Simulation summary

| crystal | case | method | remark | quadrupole coupling C_Q of ¹⁷O [MHz] | field-gradient asymmetry η |
|---|---|---|---|---|---|
| a-InGaZnO4 (cooling rate 3 K/ps) | O atom (bonded to 1 In, 1 Ga and 2 Zn at 1.86 to 2.17 Å) (the higher in coupling of 2 such), defect-free quenched configuration #1 | r²SCAN | such values missed their lab check; a learned potential made the glass | 2.81 | 0.82 |